Compound; Space group; Theory; Remark; Formation energy referenced to the C2 phases of As2O3 and As2S3 [meV/atom]
monoclinic As2SO2; C2, #5; rev-vdW-DF2; doubtful: the cell and its end members may not have kept one structure; 62.92